Calculated properties

Q: What does DFT-r2SCAN give for Hf2ON2 (P1)?
A: The calculated Eg^dir is 2.56 eV and the calculated SOC-corrected band gap is 2.41 eV.